LiInS<sub>2</sub>(010) surface (space group Pna2<sub>1</sub>) by r2SCAN meta-GGA => ionization potential (IP) 6.5 eV
BS(0001) surface (space group P6<sub>3</sub>/mmc) by r²SCAN+rVV10 => ionization potential (IP) 5.8 eV
La<sub>2</sub>ZnO<sub>4</sub>(100) surface (space group Cmce) by r2SCAN meta-GGA => ionization potential (IP) 4.8 eV
anti-Ruddlesden–Popper Ca<sub>4</sub>As<sub>2</sub>O(001) surface (space group I4/mmm) by r²SCAN+rVV10 => ionization potential (IP) 3.6 eV
DyAl3C3 (space group P63/mmc), (10-10) surface by r2SCAN meta-GGA (remark: 4f levels left out) => ionization potential (IP) 3.9 eV
Cs<sub>2</sub>AgTaS<sub>4</sub>(001) surface (space group Fddd) by r2SCAN meta-GGA => ionization potential (IP) 4.7 eV
SmScO3 (space group Pnma), (121) surface by r2SCAN meta-GGA (remark: 4f levels left out) => ionization potential (IP) 6.4 eV
PbLa<sub>2</sub>Te<sub>4</sub>(100) surface (space group I-42d) by r2SCAN meta-GGA => ionization potential (IP) 4.9 eV
Zn2Ti3O8 (space group P4332), (110) surface by r2SCAN meta-GGA => ionization potential (IP) 7.9 eV
NiWO<sub>4</sub>(11-1) surface (space group P2<sub>1</sub>/c) by r²SCAN+U+rVV10 => ionization potential (IP) 7.5 eV
Sc<sub>2</sub>GeTe<sub>4</sub>(100) surface (space group C2/m) by r2SCAN meta-GGA => ionization potential (IP) 5.0 eV
AlSbO<sub>3</sub>(0001) surface (space group R-3) by r²SCAN+rVV10 => ionization potential (IP) 5.4 eV
K2NaBP2 (space group C2/m), (10-1) surface by r2SCAN meta-GGA => ionization potential (IP) 2.9 eV
Li<sub>2</sub>BaAs(011) surface (space group Pmmn) by r²SCAN+rVV10 => ionization potential (IP) 2.3 eV
Cu<sub>3</sub>WO<sub>6</sub>(100) surface (space group Pa-3) by r2SCAN meta-GGA => ionization potential (IP) 6.9 eV
Ba<sub>8</sub>BiRh<sub>7</sub>F<sub>40</sub>(1-10) surface (space group P-1) by r2SCAN meta-GGA => ionization potential (IP) 3.0 eV
BiP<sub>5</sub>(010) surface (space group Cmc2<sub>1</sub>) by r²SCAN+rVV10 => ionization potential (IP) 4.6 eV
pyrite-type ZnSe<sub>2</sub>(100) surface by r²SCAN+rVV10 => ionization potential (IP) 5.2 eV
Na<sub>2</sub>Zn(PO<sub>4</sub>)(OH) (space group P2<sub>1</sub>/c), (100) facet by r2SCAN meta-GGA => ionization potential (IP) 6.7 eV
La<sub>3</sub>Bi<sub>5</sub>O<sub>12</sub>(110) surface (space group I-43m) by r2SCAN meta-GGA => ionization potential (IP) 4.8 eV
Bi3AlO6 (space group Cmc21), (110) surface by r2SCAN meta-GGA => ionization potential (IP) 5.6 eV
TlHoTe<sub>4</sub>(001) surface (space group P4/nbm) by r²SCAN+rVV10 (remark: 4f levels left out) => ionization potential (IP) 3.4 eV
Sc(NH3)Cl3 (space group P-1), (101) surface by r2SCAN meta-GGA => ionization potential (IP) 7.6 eV
SO<sub>2</sub>(100) surface (space group Aea2) by r²SCAN+rVV10 => ionization potential (IP) 8.0 eV